Simulation summary

regular Hf atom (as a self-trapping site) near the interface of amorphous HfO2 on amorphous SiO2, z = 1.7 Å into a-HfO2 (z = 0 at interface 1), bonding neighbors: 6 O
functional: DFT-HSE06
remark: one site in one model; the glass itself may hold the carrier; this method missed its lab check
E(-1/-2) − EV, with EV of amorphous SiO2: 6.30 eV
E_CBM(a-SiO2) − ε(-1/-2): 1.17 eV

low quartz (SiO2), phosphorus replacing silicon next to phosphorus replacing silicon, charge +1, spin 1/2, about C1 symmetry, nucleus: O with 1 P at 1.55 Å and 1 Si at 1.67 Å, 4.24 Å from the atom with the most spin
functional: r²SCAN on HSE06 geometries
remark: this charge is never the stable one; in a test radical the isotropic part was over 25% off the all-electron value
¹⁷O A_iso: -7.54 MHz
¹⁷O anisotropic hfi parameter (A∥ − a)/2: -3.27 MHz